Calculated properties

Q: What does r²SCAN+rVV10 give for a Cl_{F} center (next to 2 Co) in weberite-type Ag2CoAlF7 (1/28 substitution)?
A: The calculated largest energy gap near the Fermi level is 1.144 eV and the calculated gap between the highest occupied and lowest unoccupied levels is 1.144 eV.

Q: What does DFT-r2SCAN give for the (010) Rb2ZnAsH surface (No. 11) (8.4 Å thick)?
A: The CBM depth below vacuum is 1.11 eV.

Q: What does MS1 give for a Hg_{Ag} center in NaAg3TiTe4 (No. 215) (1/12 substitution) (remark: doubtful: it includes the strain energy of another functional's geometry)?
A: The energy of substitution is 0.58 eV.

Q: What does MACE-MPA-0 (machine-learned potential) give for a N_{i} (q = 0) center in Sc2MnPt9 (No. 123) (24-atom supercell, referenced to the pure elements)?
A: The E_f is 2.07 eV.

Q: What does DFT-PBEsol give for a Si_{O} center (next to 1 Ni) in Ba3NiO4 (No. 167) (with 12.5% silicon) (remark: doubtful: the moment doesn't fit the electron count, so bands are partly filled on this k-mesh)?
A: The total magnetic moment per cell is 2.143 Bohr magnetons and the largest on-site spin moment is 1.226 Bohr magnetons.

Q: What does DFT-HSE06 give for LuPd2Si (Pnma)?
A: The calculated band gap Eg is 0.00 eV.

Task: estimate the DFT-r2SCAN result for a Se_{As} center (site 4 of 8) in In3Ga2Al3As8 (No. 8) (1/24 substitution).
Answer: lattice parameter a 7.180 angstrom, lattice parameter b 4.142 angstrom, c 27.09 angstrom, average nearest-neighbor distance at the 4-coordinate dopant site 2.605 angstrom and ΔV/V (per-atom volumes) 0.844 %

Q: What does DFT (LDA) give for Bi5Se8 (No. 216)?
A: The compression modulus is 32 GPa.

Q: What does DFT-r2SCAN give for the (001) surface of FeZn2 (I41/amd) (5.4 Å film) (remark: doubtful: the run may have ended in a false, metastable or unconverged electronic or spin state)?
A: The work function φ is 4.51 eV.

Task: estimate the DFT-HSE06 result for a Zr_{Ti} center in Ti2FePt (No. 123) (1/16 substitution) (remark: doubtful: it includes the strain energy of another functional's geometry).
Answer: energy of substitution 0.27 eV

Task: estimate the WC result for a Sc_{Bi} (q = 0) center in ScBiO3 (No. 2) (30-atom supercell, referenced to the pure elements) (remark: doubtful: it includes the strain energy of another functional's geometry).
Answer: E_f -5.10 eV

Q: What does HSE06+D3(BJ) give for an O_{i} (q = 0) center in Hf4ZrSe6Te4 (No. 156) (45-atom supercell, referenced to the pure elements) (remark: doubtful: it includes the strain energy of another functional's geometry)?
A: The E_f is -2.20 eV.

Q: What does DFT-HSE06 give for Pb substituting for Ga (site 2 of 3) in GaAlO3 (Cm) (1 in 9)?
A: The lattice parameter a is 16.11 angstrom, the lattice parameter b is 3.100 angstrom, the c is 6.151 angstrom, the average nearest-neighbor distance at the 6-coordinate dopant site is 2.290 angstrom and the ΔV/V (per-atom volumes) is 2.551 %.

Task: estimate the PBEsol+SOC result for Mg2Co3CuO8 (No. 160).
Answer: largest on-site spin moment 0.377 Bohr magnetons and largest single-atom μ_orb (magnitude) 0.038 Bohr magnetons

Task: estimate the DFT-r2SCAN result for HfTiN2 (No. 141).
Answer: E_form -1.97 eV per atom

Task: estimate the DFT-r2SCAN result for the (010) K2N2F surface (No. 12) (3.8 Å thick).
Answer: work function φ 1.19 eV

Task: estimate the MACE-MPA-0 (machine-learned potential) result for Cu2Ni2Zn4SiGe (No. 10).
Answer: compression modulus 111 GPa

Q: What does DFT-PBEsol give for the (100) ZnIn2GeN4 surface (No. 121) (11.9 Å thick)?
A: The work function φ is 5.69 eV.

Task: estimate the DFT-HSE06 result for the (110) HfTa3Si2 surface (No. 42) (6.6 Å thick).
Answer: work function φ 3.89 eV

Q: What does DFT-r2SCAN give for the (100) Nb4Pt surface (No. 69) (5.2 Å thick)?
A: The surface energy γ is 2.50 J/m².

Task: estimate the DFT-HSE06 result for a neutral Sc vacancy (11-fold site) in Sc6PtSe2 (P-62m) (27-atom cell).
Answer: density of states N(E) averaged over approximately EF ± 0.4 eV 0.685 states/eV per atom

Task: estimate the MACE-MPA-0 (machine-learned potential) result for Mg4Co3RhSi2 (No. 38).
Answer: atomic volume 14.8 Å³/atom

Task: estimate the HSEsol result for an O_{N} center (site 6 of 7) in HfTi3Cr3N7 (No. 107) (with 7.14% oxygen) (remark: not the ground state).
Answer: total magnetic moment per cell 17.16 Bohr magnetons and largest on-site spin moment 2.865 Bohr magnetons

Q: What does DFT-PBEsol give for Ba6Ni2SiO7 (No. 1) (middle pair) (remark: doubtful)?
A: The calculated largest energy gap near the Fermi level is 0.216 eV.